rVV10 run on Fe6Co2MnNi in P4mm, tetragonal finished: net magnetic moment μ = 1.9 μB per atom